Simulation summary

Crystal	Symmetry	Case	Functional	Work function φ [eV]
(001) VMo4 surface	C2/m	d_slab = 8.0 Å	DFT (PBEsol)	4.0